crystal; space group; theory; r2SCAN gap without the coupling [eV]
SiH; P-3m1; DFT-r2SCAN; 2.26